{"compound": "As0.48Se0.26Te0.18Si0.08 glass", "method": "r2SCAN", "remark": "a learned potential made the glass", "static dielectric constant": 13.266}
{"compound": "Si0.69P0.21Sr0.1O2 glass", "method": "r2SCAN", "remark": "a learned potential made the glass", "static dielectric constant": 4.813}